rev-vdW-DF2 predicts that Pd7Tl (Fm-3m, cubic) has an atomic volume of 16 Å3/atom. optB88-vdW predicts that WCu3Al2 (P63/mmc, hexagonal) has a density of electronic states g(E) within roughly 0.4 eV on either side of the Fermi level of 0.460 states/eV per atom. rev-vdW-DF2 gives Sr4Se3 (R-3m, rhombohedral) a density of electronic states g(E) within roughly 0.2 eV on either side of the Fermi level of 0.254 states/eV per atom. MACE-MPA-0 (machine-learned potential) gives Co4Cu3 (I4/mmm) a VRH shear modulus G of 72.72 GPa, a VRH Young's modulus of 188.1 GPa, a C11 of 271.6 GPa, a C12 of 70.76 GPa, a C13 of 121.2 GPa and a C33 of 197.8 GPa. HSE06 gives Al2TeO6 (P-31m, trigonal) ((11-20) in-plane biaxial strain of +3%, no out-of-plane cell relaxation) a calculated smallest valence-to-conduction band gap at the same k-point of 3.030 eV, a hole effective mass (harmonic mean over directions) of 0.940 mₑ, a total energy per atom referenced to zero strain of 28.61 meV/atom and a mean biaxial stress (tension positive) of 15.92 GPa. r²SCAN predicts that ordered PbS0.2Se0.8 (I4/m, tetragonal) has a heat of formation of -0.7 eV per atom. BEEF-vdW predicts that RbCo3O6 (C2/m, monoclinic) (+1% equibiaxial strain in (010)) has a density of electronic states g(E) within roughly 0.2 eV on either side of the Fermi level of 0.660 states/eV per atom, a spin polarization ratio near the Fermi energy of -92.21 % and a maximum atom-resolved spin moment of 0.533 μ_B. r²SCAN gives Nb4Co5Ni3 (Pm, monoclinic) a heat of formation of -0.1 eV per atom.